Computed values

formula  space group  functional  absolute value of the spin moment μ_S at the Cr site (SOC included) [μ_B]
Ir-Cr-Al compound Ir2CrAl  I4/mmm, no. 139  r2SCAN meta-GGA  2.48